## alpha-cristobalite SiO$_{2}$(101) with 4.9 surface OCH$_{3}$ sites/nm², MoCl5 adsorbed, 1.63 nm² cell, gas at 10 Pa
transition-state theory on HSE06-D3(BJ)//r²SCAN+rVV10 results
remark: not checked against measurements
log10(equilibrium coverage) of the molecularly adsorbed species at 250 °C, as a fraction of sites and with reactions neglected: -6.7

## clean Cu(111), hydridodimethylaluminium adsorbed on a full inhibitor layer of aniline (bound by aniline → C6H6N* + ½ H2; 5.4 per nm²), 1.48 nm² cell, gas at 10 Pa
transition-state theory on r²SCAN+rVV10 results
remark: not checked against measurements; with estimated vibrations
log10(equilibrium coverage) of the molecularly adsorbed species at 250 °C, as a fraction of sites and with reactions neglected: -8.3

## TiN(111) capped by 1 ML O in the next-layer N positions, with one in three O bearing H, bis(ethylcyclopentadienyl)ruthenium adsorbed on a full inhibitor layer of 3-hexyne (bound by hexyne + H* → C6H11*; 3.1 per nm²), less one molecule per cell,, 1.62 nm² cell, gas at 10 Pa
transition-state theory on r²SCAN+rVV10 results
remark: not checked against measurements; with estimated vibrations
log10(equilibrium coverage) of the molecularly adsorbed species at 250 °C, as a fraction of sites and with reactions neglected: -9.4

## bare W(110), MoCl5 adsorbed on a full inhibitor layer of benzenethiol (bound by PhSH → C6H5S* + ½ H2; 2.0 per nm²), less one molecule per cell,, 1.48 nm² cell, gas at 10 Pa
transition-state theory on optB88-vdW//r²SCAN+rVV10 results
remark: not checked against measurements; with estimated vibrations
log10(equilibrium coverage) of the molecularly adsorbed species at 400 °C, as a fraction of sites and with reactions neglected: 0.0

## amorphous HfO$_{2}$ with 6.7 OH/nm², tetrakis(dimethylamido)hafnium adsorbed on a full inhibitor layer of dichlorodimethylsilane (bound by SiMe2Cl2 + H* → SiC2H6Cl* + HCl; 3.3 per nm²), less one molecule per cell,, 1.19 nm² cell, gas at 10 Pa
transition-state theory on optB88-vdW//r²SCAN+rVV10 results
remark: not checked against measurements; one patch of a glass that a learned potential made; with estimated vibrations
log10(equilibrium coverage) of the molecularly adsorbed species at 250 °C, as a fraction of sites and with reactions neglected: -6.5

## clean Ru(0001), bis(cyclopentadienyl)dimethylhafnium adsorbed on a full inhibitor layer of bis(dimethylamino)dimethylsilane (bound by SiMe2(NMe2)2 → SiC6H17N2* + ½ H2; 1.9 per nm²), 1.57 nm² cell, gas at 10 Pa
transition-state theory on optB88-vdW//r²SCAN+rVV10 results
remark: not checked against measurements; with estimated vibrations
log10(equilibrium coverage) of the molecularly adsorbed species at 250 °C, as a fraction of sites and with reactions neglected: -7.0

## hydroxylated rutile SnO$_{2}$(110), with 4.7 terminal OH and 4.7 bridging OH per nm², (cyclopentadienyl)tris(dimethylamido)hafnium adsorbed, 1.29 nm² cell, gas at 10 Pa
transition-state theory on HSE06-D3(BJ)//r²SCAN+rVV10 results
remark: not checked against measurements; an electron probably moves on adsorption; sensitive to the slab's thickness
log10(equilibrium coverage) of the molecularly adsorbed species at 250 °C, as a fraction of sites and with reactions neglected: -6.3

## a-Si$_{3}$N$_{4}$ with an areal density of 4.3 per nm² for NH$_{2}$ and 4.3 per nm² for NH, Mo(CO)6 adsorbed on a full inhibitor layer of octylphosphonic acid (bound by OctPO3H2 + NH2* → PC8H18O3* + NH3; 4.3 per nm²), 1.16 nm² cell, gas at 10 Pa
transition-state theory on optB88-vdW//r²SCAN+rVV10 results
remark: not checked against measurements; one patch of a glass that a learned potential made; the slab has a lower form; with estimated vibrations
log10(equilibrium coverage) of the molecularly adsorbed species at 250 °C, as a fraction of sites and with reactions neglected: -7.3

## (110) face of silicon in which every outermost atom carries one hydrogen atom, tricarbonyl(trimethylenemethane)ruthenium adsorbed, 1.25 nm² cell, gas at 10 Pa
transition-state theory on HSE06-D3(BJ)//r²SCAN+rVV10 results
remark: not checked against measurements
log10(equilibrium coverage) of the molecularly adsorbed species at 250 °C, as a fraction of sites and with reactions neglected: -9.3